Calculated properties

H-terminated In0.5Ga0.5P(001)-(2×2), band of the symmetric C-H stretch of CH3 bonded to Zn (one mode per cell) at the reacting site after the step Zn(CH3)2(g) + H* → ZnCH3* + CH4(g) (at a surface P atom; with one H on each dimer), 1.3 nm² cell | r2SCAN+rVV10 (remark: the product may have lower forms) | harmonic wavenumber: 3018 cm-1 | anharmonic wavenumber (Morse estimate): 2890 cm-1 | harmonic wavenumber with D in place of H: 2163 cm-1
elementary step Si3H8(ads) → SiH3SiH2SiH2(ads) + H(ads) on CsCl-structured RuSi(110) terminated by both Ru and Si, at PF3 precoverage of 3.1 nm⁻², 0.97 nm² cell | rev-vdW-DF2 (remark: not checked against measurements; an adsorbate has partly split; it may split as it lands) | reaction energy (each species adsorbed separately): -0.32 eV
cubic yttrium(III) oxide, Al-N pair (Al_Y–N_O), charge +3, on the Y site with 6 O at 2.25 to 2.33 Å, atom: Al with 3 O at 1.76 to 1.78 Å and 1 N at 1.91 Å, part of the defect | PBEsol ΔSCF on r2SCAN geometries (remark: such values missed their lab check, which had only other elements) | core-level Al 2p binding-energy shift (relative to Al on Y's site at charge 0): 0.32 eV
dehydrated a-SiO2 (strained, exposed Si sites, 1.4 free OH nm⁻²), C atom (bonded to 2 H, O and C; one of 4 alike) of intact adsorbed Si(OEt)4, coverage 0.69 per nm² | r2SCAN ΔSCF on r2SCAN+rVV10 geometries (remark: not checked against measurements; one small patch, and a learned potential made the glass; the surface is metastable, as it has a lower form; at best metastable, as a reacted form is lower) | core-level C 1s binding-energy shift (relative to C bonded to 2 H, O and C in gaseous Si(OEt)4): 0.39 eV | initial-state part of the C 1s shift (relative to C bonded to 2 H, O and C in gaseous Si(OEt)4): 1.29 eV | final-state (screening) part of the C 1s shift (relative to C bonded to 2 H, O and C in gaseous Si(OEt)4): -0.90 eV
NiF2 (110) surface, ligand transfer F* + AlCl(CH3)2 → Cl* + AlF(CH3)2, which hands Cl to a top Ni atom (originally bonded to 5 F), 1.20 nm² cell | HSE06-D3(BJ)//r2SCAN+rVV10 (remark: r2SCAN+rVV10 missed its lab check on barriers; no saddle was found; the ligand ends on another atom) | activation barrier (from the adsorbed state): 1.48 eV
the aqueous cleavage of the Sn-O bond of SnF3-OSn(OH)3 (a cluster model of SnO2) by HF2⁻, 3 further explicit waters, etchant at 1 mol/L, a path on which the metal first binds the new group | ωB97M-V/C-PCM//B3LYP-D4 (remark: this method missed its lab check; the change with temperature is unreliable; the metal has fewer neighbors than in many solids, so may react far more easily than its film; the metal may hold too few waters; ωB97M-V's barriers on metals are below measured ones; forms with a further bridge, which can be much lower, were left out) | log10 of the Eyring rate per bond in s⁻¹ (80 °C, 1 mol/L of etchant): 1.0
rhombohedral Bi2Se3 (R-3m), Ta on Bi's site | r2SCAN+rVV10 with HSE06 band edges + a hydrogenic model with r2SCAN's band mass (remark: spin-orbit coupling matters here, and is left out; less sure for a partly filled d or f shell; this method missed its lab check) | transition level above valence band (+2/+1): 0.80 eV | transition level below conduction band (+2/+1): 0.00 eV | transition level above valence band (+1/0): 0.81 eV | transition level below conduction band (+1/0): 0.00 eV
gaseous SiCpH, name: (cyclopentadienyl)hydridosilicon | binary-encounter-Bethe (BEB) theory on G0W0 levels//ωB97X-D3(BJ) (remark: not checked against measurements) | total electron-impact ionization cross section at 10 eV: 0.657 Å² | total electron-impact ionization cross section at 12 eV: 1.91 Å² | total electron-impact ionization cross section at 15 eV: 3.95 Å² | total electron-impact ionization cross section at 20 eV: 7.57 Å² | total electron-impact ionization cross section at 30 eV: 12.5 Å² | total electron-impact ionization cross section at 50 eV: 16.0 Å²
gaseous FeBr2(CO)2, name: dibromodicarbonyliron | binary-encounter-Bethe (BEB) theory on G0W0 levels//ωB97X-D3(BJ) (remark: not checked against measurements) | total electron-impact ionization cross section at 10 eV: 0.0253 Å² | total electron-impact ionization cross section at 12 eV: 1.16 Å² | total electron-impact ionization cross section at 15 eV: 3.42 Å² | total electron-impact ionization cross section at 20 eV: 6.78 Å² | total electron-impact ionization cross section at 30 eV: 11.9 Å² | total electron-impact ionization cross section at 50 eV: 16.2 Å²
monoclinic ZrO2 (P21/c), C on O's site next to Nb on Zr's site, charge -1, on the O site with 4 Zr at 2.15 to 2.27 Å | r²SCAN | Bader charge of O (mean over 2 atoms 2.3 Å from the defect's centre, the lower in value of 2 sorts there): -1.33 e | Bader charge of O (one atom 2.3 Å from the defect's centre, the higher in value of 2 sorts there): -1.27 e | Bader charge of O (one atom 2.6 Å from the defect's centre): -1.27 e | Bader charge of Zr (mean over 2 atoms 2.7 Å from the defect's centre): 2.54 e | Bader charge of O (one atom 2.7 Å from the defect's centre): -1.33 e | Bader charge of Zr (one atom 3.1 Å from the defect's centre): 2.58 e
alpha-aluminium oxide (R-3c), Ge-Hf pair (Ge_Al–Hf_Al), charge +1, spin 1/2, about C3 symmetry, nucleus: Hf with 6 O at 2.03 to 2.06 Å, part of the defect, 2.78 Å from the atom with the most spin | HSE (remark: this charge is never the stable one; the isotropic part lacks core polarization) | isotropic ¹⁷⁷Hf hyperfine coupling a: -15.1 MHz | axial ¹⁷⁷Hf hyperfine coupling b (A∥ = a + 2b): 0.43 MHz
amorphous multicomponent oxide with In, Ga and Zn cations in a mole ratio of 2:3:1, In atom (bonded to 6 O; 3.74 Å from the defect) at an O vacancy (charge +2; the missing O was bonded to 2 In and 2 Ga; nearest metals Ga at 2.4 Å, In at 2.5 Å, Ga at 2.6 Å, In at 2.9 Å and In at 3.6 Å) | HSE06 on r2SCAN geometries (remark: such values missed their lab check, which had only other elements; a learned potential made the glass; the sign means little, as η is near 1) | quadrupole coupling C_Q of ¹¹⁵In: 308 MHz
MgF2 (110) surface, ligand transfer F* + Sn(acac)2 → acac* + SnF(acac), which hands acac to a top Mg atom (originally bonded to 5 F), 1.58 nm² cell | r2SCAN+rVV10 (remark: this method missed its lab check on barriers; a lower path may exist; crowded by its periodic images; the saddle may be that of another motion) | activation barrier (from an intermediate): 0.92 eV | transition-state energy (relative to the separated reactants): -0.93 eV | reverse barrier (from an intermediate): 0.45 eV
loss of one H atom from adsorbed CH3CH(CH2)N to the Co/Si-terminated CoSi2(110) surface, leaving CH3CH(CH)N* and H* | RPBE//rev-vdW-DF2 | activation barrier from the adsorbed reactant: 0.49 eV
hydroxylated MgO(111) with 6.6 of its 13.1 bridging OH groups per nm² replaced by F, 0.92 nm² cell | r2SCAN+rVV10 (remark: from a provisional projection) | mean ICOHP of the intact back bonds to O before the modification (surface Mg bonded to 1 F of the added atoms): -1.42 eV | mean ICOHP of the intact back bonds to O after the modification (surface Mg bonded to 1 F of the added atoms): -1.41 eV
non-crystalline Ga2O3, Ga atom (bonded to 4 O; 3.29 Å from the defect) (the higher in coupling of 2 such) at interstitial H (charge -1; as H on metal; nearest metals Ga at 1.6 Å, Ga at 1.8 Å, Ga at 3.3 Å, Ga at 3.3 Å and Ga at 3.4 Å) | HSE06 on r2SCAN geometries (remark: such values missed their lab check; a learned potential made the glass; usually not the lowest form at this charge; the sign means little, as η is near 1) | quadrupole coupling C_Q of ⁷¹Ga: 27.9 MHz